Calculated properties

## NiAl (CsCl prototype), Σ5 (310)[001] symmetric tilt GB, Ag on Al site, one solute atom per 0.78 nm²
r²SCAN results
remark: not checked against measurements
segregation energy from a substitutional site in bulk NiAl (negative if bound) (most stable site): -0.70 eV